Computed values

## O vacancy close to the o-Hf0.5Zr0.5O2(100)/a-Al2O3 heterointerface, 0.0 Å into the amorphous Al2O3 from interface 1, at a site bonded to 2 Al + 1 Hf + 1 Zr, Fermi level at the VBM of orthorhombic Hf0.5Zr0.5O2, against O2 molecules
HSE06 results
remark: one site in one model; a lower structure may be missing; not checked against measurements
ΔEf, charge state +2: -2.41 eV

## CH2C(C)CH2 adsorbed on Ru(10-11)
optB88-vdW//rev-vdW-DF2 results
remark: the same calculation in rev-vdW-DF2 missed its lab check
formation energy relative to CH4(g) and H2(g): 2.83 eV

## CH2CHCHC adsorbate on Pt(111)
rev-vdW-DF2 results
remark: this method missed its lab check
formation energy relative to CH4(g) and H2(g): 3.42 eV

## CFO adsorbate on Rh(211)
RPBE//rev-vdW-DF2 results
remark: the same calculation in rev-vdW-DF2 missed its lab check
reaction energy of formation from gaseous H2O, CH4, HF and H2: 1.93 eV

## F_O in amorphous In-Ga-Zn-O (In:Ga:Zn = 2:2:1), at an O site originally bonded to Ga at 1.83 Å, Ga at 1.99 Å, In at 2.14 Å, Fermi level at the conduction band minimum, against ½F2 and ½O2
HSE06 (relaxed in HSE06) results
remark: a learned potential made the glass; not checked against measurements; one site in one model
ΔEf (charge +1): -0.92 eV
ΔEf (charge -1): 0.66 eV

## interstitial H atom near the interface of a Si4O5N2 layer on Si(001), 0.5 Å into the Si from interface 2, bonded to 1 N at charge +1, bonded to 1 Si at charge -1, Fermi level at the VBM of Si, against H2 molecules
HSE06 results
remark: one site in one model; its depth differs with its charge; not checked against measurements
ΔEf, charge state +1: -0.26 eV

## O-site N dopant in low-density a-InGaZnO4 (5.53 g/cc), at an O site originally bonded to Ga at 1.88 Å, Zn at 1.96 Å, Zn at 2.03 Å, Zn at 2.12 Å, Fermi level at the conduction band minimum, against ½N2 and ½O2
HSE06 results
remark: a learned potential made the glass; not checked against measurements, and a related check on crystals missed; one site in one model
ΔEf (charge -1): 3.49 eV

## CH3CHCHC adspecies on the Si termination of C54 TiSi2(111)
r²SCAN+rVV10//rev-vdW-DF2 results
remark: the same calculation in rev-vdW-DF2 missed its lab check
formation energy relative to CH4(g) and H2(g): 4.38 eV

## adsorbed CH3NCH on Co/Si-terminated CoSi(100)
rev-vdW-DF2 results
remark: this method missed its lab check
energy of formation from CH4(g), NH3(g) and H2(g): 1.78 eV

## Al(CH3CH(CH3)O)Cl adsorbed on Al-terminated γ-TiAl(110)
rev-vdW-DF2 results
remark: this method missed its lab check
formation energy referenced to solid Al and gas-phase CH4, H2O, HCl and H2: -1.69 eV

## CHCN adsorbed on Al-terminated RuAl(100)
RPBE//rev-vdW-DF2 results
remark: the same calculation in rev-vdW-DF2 missed its lab check
energy of formation from CH4(g), NH3(g) and H2(g): 3.39 eV

## Mo adatom on C-precovered Mo(321) (7.2 C/nm²), 1.11 nm² cell
optB88-vdW//rev-vdW-DF2 results
remark: the same calculation in rev-vdW-DF2 missed its lab check on clean surfaces; the surface itself rearranges
formation energy, Mo(s) reference: -0.78 eV
change in adsorbate binding energy from the clean surface (positive = weakened, negative = strengthened): -1.27 eV

## Me-amd adsorbed on Al-terminated θ-CuAl2(001) precovered with 8.2 N per nm², 1.46 nm² cell, Me-amd: N,N'-dimethylacetamidinate
r²SCAN+rVV10//rev-vdW-DF2 results
remark: the same calculation in rev-vdW-DF2 missed its lab check on clean surfaces; the surface itself rearranges; the search may have missed a lower arrangement of the layer; may include a further rebuilding of the surface
energy of formation from CH4(g), NH3(g) and H2(g): 3.00 eV
change in adsorbate binding energy from the clean surface (positive = weakened, negative = strengthened): 0.11 eV

## F_i in a-In-Ga-O (In:Ga = 1:1), at a site where it rests at charge -1 as a fluoride ion, with F bonded to Ga at 1.82 Å, In at 2.42 Å, Fermi level at the conduction band minimum, against ½F2
r²SCAN results
remark: a learned potential made the glass; not checked against measurements; one site in one model; includes a lasting rearrangement of the glass
ΔEf (charge -1): -3.14 eV

## O_i in a-In-Zn-O (In:Zn = 1:2), mean over sites, Fermi level at the conduction band minimum, against ½O2
DD-PBE0 results
remark: a learned potential made the glass; not checked against measurements, and a related check on crystals missed
ΔEf (charge 0): 0.76 eV
ΔEf (charge -2): -1.16 eV

## surface-adsorbed cyclo-CH(Si)CHCHCHCH on Si-terminated, (10-11)-oriented hexagonal MoSi2
optB88-vdW//rev-vdW-DF2 results
remark: the same calculation in rev-vdW-DF2 missed its lab check
energy of formation from SiH4(g), CH4(g) and H2(g): 4.30 eV

## O vacancy binding two H atoms in amorphous Ga-Zn-O (Ga:Zn = 1:2), mean over sites, Fermi level at the conduction band minimum, against ½O2 and ½H2
HSE06 results
remark: a learned potential made the glass; not checked against measurements
ΔEf (charge +2): 3.73 eV
ΔEf (charge 0): 3.63 eV

## SiI2OC(CH3)(CHC(CH3)(O)) adsorbate on the Si-terminated IrSi(011) slab (bulk lattice constants b < a < c)
RPBE//rev-vdW-DF2 results
remark: the same calculation in rev-vdW-DF2 missed its lab check
E_form relative to CH4, H2O, SiH4, HI and H2 gases: 3.55 eV

## Ti(CH3CH(CH3)O)N adsorbed on N/Ti-terminated TiN(100)
rev-vdW-DF2 results
remark: this method missed its lab check
formation energy referenced to solid Ti and gas-phase CH4, H2O, NH3 and H2: 0.72 eV

## adsorbed CH3CH2CH2CH2 on Al/Rh-terminated RhAl(110)
r²SCAN+rVV10//rev-vdW-DF2 results
remark: the same calculation in rev-vdW-DF2 missed its lab check
formation energy relative to CH4(g) and H2(g): 2.48 eV

## Cl on O's site in amorphous In-Ga oxide (In:Ga = 3:1), mean over sites, Fermi level at the conduction band minimum, against ½Cl2 and ½O2
HSE06 results
remark: a learned potential made the glass; not checked against measurements; the sites that gave a value needn't be typical; some sites trap no further electrons; some of its traps are shallow in r2SCAN, and may ionise in a larger cell
ΔEf (charge -1): 3.79 eV

## F_O in amorphous In-Ga-Zn-O (In:Ga:Zn = 3:1:1), at an O site originally bonded to Zn at 2.00 Å, Zn at 2.06 Å, In at 2.12 Å, In at 2.21 Å, Fermi level at the conduction band minimum, against ½F2 and ½O2
HSE06 (relaxed in HSE06) results
remark: a learned potential made the glass; not checked against measurements; one site in one model
ΔEf (charge +1): -1.10 eV
ΔEf (charge -1): 0.45 eV

## O vacancy binding two H atoms in amorphous In-Ga-Zn-O (In:Ga:Zn = 2:1:1), mean over sites, Fermi level at the conduction band minimum, against ½O2 and ½H2
DD-PBE0 results
remark: a learned potential made the glass; not checked against measurements
ΔEf (charge +2): 3.41 eV
ΔEf (charge 0): 3.96 eV

## SiHN(C(CH3)(NCH3))(CH3) on Co(0001)
rev-vdW-DF2 results
remark: this method missed its lab check
reaction energy of formation from gaseous CH4, NH3, SiH4 and H2: 2.20 eV